Simulation summary

PBEsol predicts that HfTi3O8 (Cm) (under biaxial strain of +2.4% in the (010) plane) (remark: doubtful) has a hole conductivity effective mass (directional harmonic mean) of 4.499 m₀ and a strain-induced change in total energy of 13.63 meV atom⁻¹.